Q: What does ωB97M-V/SMD//B3LYP-D4 with 12 explicit outer waters and a learned potential's vibrations give for the aqueous conversion of [Ni(C6H18N4)(H2O)2]²⁺ (octahedral, triplet, ligand bound by 4 amine N) to [Ni(C6H18N4)]²⁺ (square planar, singlet, ligand bound by 4 amine N) (balanced by liquid water; ligand, in any protonation state: triethylenetetramine) (remark: not checked against measurements; unsure by about 10 kJ/mol)?
A: The standard Gibbs energy change at 25 °C is 63.0 kJ mol⁻¹.

Q: What does LC-ωPBE-D3(BJ)/SMD//B3LYP-D4 with no outer waters give for the aqueous conversion of [Pb(C6H4O7)(H2O)]²⁻ (distorted seesaw, singlet, ligand bound by 1 alcohol O and 2 carboxyl O) to [Pb(C6H4O7)]²⁻ (trigonal pyramidal, singlet, ligand bound by 1 alcohol O and 2 carboxyl O) (balanced by liquid water; ligand, in any protonation state: citrate) (remark: not checked against measurements)?
A: The standard Gibbs energy change at 25 °C is -6.1 kJ mol⁻¹.

Task: estimate the PBE0-D3(BJ)/SMD//B3LYP-D4 with no outer waters result for the aqueous conversion of [TeO2(C2H4NO2)2(OH)]⁻ (distorted octahedral, singlet, ligand bound by 2 amine N and 1 carboxyl O) to [TeO(C2H4NO2)2(OH)3]⁻ (octahedral, singlet, ligand bound by 2 amine N) (balanced by liquid water; ligand, in any protonation state: glycinate) (remark: not checked against measurements).
Answer: standard Gibbs energy change at 25 °C 7.7 kJ mol⁻¹

Q: What does ωB97M-V/SMD//B3LYP-D4 with no outer waters give for the aqueous conversion of [In(C10H13N2O8)(H2O)] (capped trigonal prismatic, singlet, ligand bound by 2 amine N and 4 carboxyl O, protonated at carboxyl O) to [In(C10H13N2O8)(H2O)2] (capped octahedral, singlet, ligand bound by 2 amine N and 3 carboxyl O, protonated at carboxyl O) (balanced by liquid water; ligand, in any protonation state: ethylenediaminetetraacetate) (remark: not checked against measurements)?
A: The standard Gibbs energy change at 25 °C is 14.9 kJ mol⁻¹.

Task: estimate the ωB97M-V/SMD//B3LYP-D4 with no outer waters result for the aqueous conversion of [Zn(C6H5N3)2(H2O)4]²⁺ (octahedral, singlet, ligand bound by 2 ring N, protonated at ring N ×2) to [Zn(C6H5N3)2(H2O)3]²⁺ (trigonal bipyramidal, singlet, ligand bound by 2 ring N, protonated at ring N ×2) (balanced by liquid water; ligand, in any protonation state: benzotriazole) (remark: not checked against measurements).
Answer: standard Gibbs energy change at 25 °C 9.9 kJ mol⁻¹

Task: estimate the ωB97M-V/SMD//B3LYP-D4 with 12 explicit outer waters and a learned potential's vibrations result for the aqueous conversion of [Fe(C6H12NO4)(H2O)2]²⁺ (octahedral, sextet, ligand bound by 2 alcohol OH, 1 amine N and 1 carboxyl O, protonated at coordinated alcohol O ×2) to [Fe(C6H13NO4)(OH)(H2O)4]²⁺ (octahedral, sextet, ligand bound by 1 carboxyl O, protonated at alcohol O ×2 and amine N) (balanced by liquid water; ligand, in any protonation state: bicinate) (remark: not checked against measurements; unsure by about 10 kJ/mol).
Answer: standard Gibbs energy change at 25 °C 21.0 kJ mol⁻¹

Task: estimate the LC-ωPBE-D3(BJ)/SMD//B3LYP-D4 with no outer waters result for the aqueous conversion of [Ag(NO3)2(H2O)2]⁻ (roughly seesaw, singlet, ligand bound by 2 O) to [Ag(NO3)2(H2O)]⁻ (seesaw, singlet, ligand bound by 3 O) (balanced by liquid water; ligand, in any protonation state: nitrate) (remark: not checked against measurements).
Answer: standard Gibbs energy change at 25 °C -13.7 kJ mol⁻¹

Task: estimate the r²SCAN-D4/SMD//B3LYP-D4 with no outer waters result for the aqueous conversion of [Fe(CH2N5)2(H2O)4] (octahedral, quintet, ligand bound by 2 ring N) to [Fe(CH2N5)2(H2O)3] (trigonal bipyramidal, quintet, ligand bound by 2 ring N) (balanced by liquid water; ligand, in any protonation state: 5-aminotetrazolate) (remark: not checked against measurements).
Answer: standard Gibbs energy change at 25 °C 5.3 kJ mol⁻¹

Task: estimate the LC-ωPBE-D3(BJ)/SMD//B3LYP-D4 with no outer waters result for the aqueous conversion of [Hg(C2H3O2)2(H2O)2] (distorted seesaw, singlet, ligand bound by 2 carboxyl O) to [Hg(C2H3O2)2] (linear, singlet, ligand bound by 2 carboxyl O) (balanced by liquid water; ligand, in any protonation state: acetate) (remark: not checked against measurements).
Answer: standard Gibbs energy change at 25 °C -16.6 kJ mol⁻¹

Q: What does ωB97M-V/SMD//B3LYP-D4 with no outer waters give for the aqueous conversion of [Sn(C2H3O2)2(OH)2(H2O)2] (octahedral, singlet, ligand bound by 2 carboxyl O) to [Sn(C2H3O2)2(OH)2] (octahedral, singlet, ligand bound by 4 carboxyl O) (balanced by liquid water; ligand, in any protonation state: acetate) (remark: not checked against measurements)?
A: The standard Gibbs energy change at 25 °C is -9.9 kJ mol⁻¹.

Task: estimate the PBE0-D3(BJ)/SMD//B3LYP-D4 with no outer waters result for the aqueous conversion of [Cu(C7H6N2)(H2O)5]²⁺ (octahedral, doublet, ligand bound by 1 ring N, protonated at ring N) to [Cu(C7H6N2)(H2O)4]²⁺ (square pyramidal, doublet, ligand bound by 1 ring N, protonated at ring N) (balanced by liquid water; ligand, in any protonation state: benzimidazole) (remark: not checked against measurements).
Answer: standard Gibbs energy change at 25 °C -0.3 kJ mol⁻¹

Task: estimate the r²SCAN-D4/SMD//B3LYP-D4 with no outer waters result for the aqueous conversion of [Ce(H3SiO4)2(OH)(H2O)4] (distorted capped trigonal prismatic, doublet, ligand bound by 2 O, protonated at O ×6) to [Ce(H2SiO4)(H3SiO4)(H2O)5] (dodecahedral, doublet, ligand bound by 3 O, protonated at O ×5) (balanced by liquid water; ligand, in any protonation state: silicate) (remark: not checked against measurements; Ce's f orbital was held fixed, which can move it by several kJ/mol).
Answer: standard Gibbs energy change at 25 °C 15.2 kJ mol⁻¹

Q: What does r²SCAN-D4/SMD//B3LYP-D4 with no outer waters give for the aqueous conversion of [Cu(C10H13N2O8)]⁻ (distorted octahedral, doublet, ligand bound by 2 amine N and 4 carboxyl O, protonated at carboxyl O) to [Cu(C10H13N2O8)(H2O)]⁻ (octahedral, doublet, ligand bound by 2 amine N and 3 carboxyl O, protonated at carboxyl O) (balanced by liquid water; ligand, in any protonation state: ethylenediaminetetraacetate) (remark: not checked against measurements)?
A: The standard Gibbs energy change at 25 °C is 10.8 kJ mol⁻¹.

Q: What does ωB97M-V/SMD//B3LYP-D4 with 12 explicit outer waters and a learned potential's vibrations give for the aqueous conversion of [Hf(C4H4O5)(H2O)5]²⁺ (dodecahedral, singlet, ligand bound by 1 alcohol O and 2 carboxyl O, protonated at carboxyl O) to [Hf(C4H4O5)(H2O)6]²⁺ (square antiprismatic, singlet, ligand bound by 1 alcohol O and 1 carboxyl O, protonated at carboxyl O) (balanced by liquid water; ligand, in any protonation state: L-malate) (remark: not checked against measurements; unsure by about 10 kJ/mol)?
A: The standard Gibbs energy change at 25 °C is 4.0 kJ mol⁻¹.

Task: estimate the PBE0-D3(BJ)/SMD//B3LYP-D4 with no outer waters result for the aqueous conversion of [TeF3(OH)] (seesaw, singlet) to [TeF3(OH)(H2O)] (square pyramidal, singlet) (any H2O consumed or released counted as liquid water) (remark: not checked against measurements).
Answer: standard Gibbs energy change at 25 °C 2.3 kJ mol⁻¹

Q: What does LC-ωPBE-D3(BJ)/SMD//B3LYP-D4 with no outer waters give for the aqueous conversion of [Pb(C3H3O4)(H2O)3]⁺ (roughly square pyramidal, singlet, ligand bound by 2 carboxyl O, protonated at carboxyl O) to [Pb(C3H3O4)(H2O)2]⁺ (seesaw, singlet, ligand bound by 2 carboxyl O, protonated at carboxyl O) (balanced by liquid water; ligand, in any protonation state: malonate) (remark: not checked against measurements)?
A: The standard Gibbs energy change at 25 °C is -3.3 kJ mol⁻¹.

Task: estimate the ωB97M-V/SMD//B3LYP-D4 with 12 explicit outer waters and a learned potential's vibrations result for the aqueous conversion of [Zr(C2H3O2)2(H2O)4]²⁺ (dodecahedral, singlet, ligand bound by 4 carboxyl O) to [Zr(C2H3O2)2(H2O)6]²⁺ (square antiprismatic, singlet, ligand bound by 2 carboxyl O) (balanced by liquid water; ligand, in any protonation state: acetate) (remark: not checked against measurements; unsure by about 10 kJ/mol).
Answer: standard Gibbs energy change at 25 °C 13.0 kJ mol⁻¹

Task: estimate the LC-ωPBE-D3(BJ)/SMD//B3LYP-D4 with no outer waters result for the aqueous conversion of [Cu(NO3)3]²⁻ (distorted trigonal planar, singlet, ligand bound by 3 O) to [Cu(NO3)3(H2O)]²⁻ (tetrahedral, singlet, ligand bound by 3 O) (balanced by liquid water; ligand, in any protonation state: nitrate) (remark: not checked against measurements).
Answer: standard Gibbs energy change at 25 °C 10.7 kJ mol⁻¹

Task: estimate the ωB97M-V/SMD//B3LYP-D4 with no outer waters result for the aqueous conversion of [Pt(CH3N5)(OH)4(H2O)] (octahedral, singlet, ligand bound by 1 ring N, protonated at ring N) to [Pt(CH2N5)(OH)3(H2O)2] (octahedral, singlet, ligand bound by 1 ring N) (balanced by liquid water; ligand, in any protonation state: 5-aminotetrazolate) (remark: not checked against measurements).
Answer: standard Gibbs energy change at 25 °C 3.7 kJ mol⁻¹

Q: What does LC-ωPBE-D3(BJ)/SMD//B3LYP-D4 with no outer waters give for the aqueous conversion of [Sn(C6H4O2)(OH)]⁻ (distorted trigonal pyramidal, singlet, ligand bound by 2 phenolic O) to [Sn(C6H5O2)(OH)2]⁻ (trigonal pyramidal, singlet, ligand bound by 1 phenolic O, protonated at phenolic O) (balanced by liquid water; ligand, in any protonation state: catecholate) (remark: not checked against measurements)?
A: The standard Gibbs energy change at 25 °C is 31.2 kJ mol⁻¹.

Task: estimate the LC-ωPBE-D3(BJ)/SMD//B3LYP-D4 with no outer waters result for the aqueous conversion of [Ce(C2F3O2)(H2O)8]²⁺ (tricapped trigonal prismatic, doublet, ligand bound by 1 carboxyl O) to [Ce(C2F3O2)(H2O)7]²⁺ (dodecahedral, doublet, ligand bound by 1 carboxyl O) (balanced by liquid water; ligand, in any protonation state: trifluoroacetate) (remark: not checked against measurements).
Answer: standard Gibbs energy change at 25 °C -12.1 kJ mol⁻¹

Q: What does PBE0-D3(BJ)/SMD//B3LYP-D4 with no outer waters give for the aqueous conversion of [Ce(C3H2O4)2(H2O)4] (square antiprismatic, singlet, ligand bound by 4 carboxyl O) to [Ce(C3H2O4)2(H2O)3] (capped trigonal prismatic, singlet, ligand bound by 4 carboxyl O) (balanced by liquid water; ligand, in any protonation state: malonate) (remark: not checked against measurements)?
A: The standard Gibbs energy change at 25 °C is 0.3 kJ mol⁻¹.

Q: What does PBE0-D3(BJ)/SMD//B3LYP-D4 with no outer waters give for the aqueous conversion of [Hf(C6H4O2)(H2O)6]²⁺ (dodecahedral, singlet, ligand bound by 2 phenolic O) to [Hf(C6H4O2)(H2O)5]²⁺ (capped trigonal prismatic, singlet, ligand bound by 2 phenolic O) (balanced by liquid water; ligand, in any protonation state: catecholate) (remark: not checked against measurements)?
A: The standard Gibbs energy change at 25 °C is -4.4 kJ mol⁻¹.

Task: estimate the r²SCAN-D4/SMD//B3LYP-D4 with no outer waters result for the aqueous conversion of [Hf(C6H5O)(OH)3(H2O)2] (distorted octahedral, singlet, ligand bound by 1 phenolic O) to [Hf(C6H5O)(OH)3(H2O)] (trigonal bipyramidal, singlet, ligand bound by 1 phenolic O) (balanced by liquid water; ligand, in any protonation state: phenolate) (remark: not checked against measurements).
Answer: standard Gibbs energy change at 25 °C 21.2 kJ mol⁻¹